| formula | space group | system | theory | remark | result |
|---|---|---|---|---|---|
| Al$_2$La | Fd$\bar{3}$m, No. 227 | vacant Al site complexed with O at an interstitial site | RPBE + defect scattering theory | not checked against measurements | residual resistivity in the dilute limit 44.9 μΩ cm per at.% |
| Al$_3$Zr$_4$ | P6/mmm, No. 191 | O at a vacancy of Al near Al on Zr's site, substituting one 2d Zr atom | LAK + defect scattering theory | not checked against measurements | residual resistivity in the dilute limit (averaged over directions) 74.4 μΩ cm per at.% |
| Si$_3$W$_5$ | I4/mcm, No. 140 | vacant W site complexed with N at an interstitial site, vacancy on the 16k W site, in a hole beside the vacant site | LAK + defect scattering theory | not checked against measurements; spin-orbit coupling would change it | residual resistivity in the dilute limit (averaged over directions) 59.6 μΩ cm per at.% |
| Cu | Fm-3m | interstitial N next to a vacancy of Cu | r2SCAN + defect scattering theory | - | residual resistivity in the dilute limit 9.84 μΩ cm per at.% |